1. La<sub>2</sub>RhIr<sub>3</sub>Sb<sub>4</sub> (P-4m2): r²SCAN volume 21.9 Å³ per atom
2. Ta<sub>6</sub>Mo<sub>2</sub>Os (C2/m): r²SCAN ⟨V<sub>Bader</sub>⟩(Ta) 16.0 Å^3, ⟨V<sub>Bader</sub>⟩(Mo) 17.2 Å^3, ⟨V<sub>Bader</sub>⟩(Os) 21.6 Å^3
3. Cu<sub>2</sub>(AsO<sub>4</sub>)Cl (P2<sub>1</sub>/m): r²SCAN+U closest As–O contact distance 1.65 Å, closest Cu–O contact distance 1.88 Å, closest Cu–Cl contact distance 2.40 Å
4. C14H14CuN4O6 (P-1): r²SCAN+rVV10 energy above hull (E<sub>hull</sub>) 275 meV atom⁻¹, E<sub>coh</sub> 4.92 eV atom⁻¹, mass per unit volume 1.74 g/cc
5. NaBaVO<sub>4</sub> (Cmcm): r²SCAN average QTAIM charge of Na 0.90 e, average QTAIM charge of Ba 1.64 e, average QTAIM charge of V 2.23 e, average QTAIM charge of O -1.19 e
6. Ca2CrNbO6 (Fm-3m): r²SCAN+U electron density-of-states effective mass 1.7 mₑ, conduction band effective density of states N<sub>c</sub> at room temperature 5.7e+19 cm⁻³, energy distance to the next-lowest conduction band with the same spin orientation 0.50 eV, hole effective mass m<sub>p</sub>* 2.3 mₑ, hole DOS effective mass 3.9 mₑ, effective density of states in the valence band at room temperature 2e+20 cm⁻³
7. Ca<sub>2</sub>Pd<sub>4</sub>GaGe<sub>3</sub> (P-4m2): r²SCAN ρλ figure of merit along the worst transport axis 22.2 ×10⁻¹⁶ Ω m²
8. Y3HfSb4 (P2/c): r²SCAN+rVV10 centroid of the occupied Sb 5p PDOS (E<sub>F</sub> = 0) -3.01 eV
9. Ti<sub>4</sub>SnTe<sub>8</sub> (F-43m), recoil-free γ-ray resonance absorption by tin-119: r²SCAN+rVV10 Sn isomer shift relative to CaSnO<sub>3</sub> or SnO<sub>2</sub> 2.23 mm/s, nuclear quadrupole splitting of Sn 0.06 mm/s, V<sub>zz</sub>(Sn) -0.67 ×10²¹ V/m², EFG asymmetry parameter η at the Sn site 0.00
10. CrRh<sub>4</sub>Ge<sub>2</sub> (R-3m): r²SCAN Cr 3d orbital occupancy per atom 4.9, centroid of the occupied Cr 3d PDOS (E<sub>F</sub> = 0) -2.46 eV, Rh 4d orbital occupancy per atom 8.4, centroid of the occupied Rh 4d PDOS (E<sub>F</sub> = 0) -3.00 eV, Ge 4s orbital occupancy per atom 1.4, centroid of the occupied Ge 4s PDOS (E<sub>F</sub> = 0) -9.72 eV
11. La<sub>3</sub>ScP<sub>5</sub> (P6<sub>3</sub>/mcm): r²SCAN spectral reflectance R(λ) at 450 nm 39 %, spectral reflectance R(λ) at 550 nm 41 %, spectral reflectance R(λ) at 633 nm 37 %, spectral reflectance R(λ) at 650 nm 37 %
12. Ta3W4 (I4/mmm): r²SCAN ρλ figure of merit along the worst transport axis 12.1 ×10⁻¹⁶ Ω m²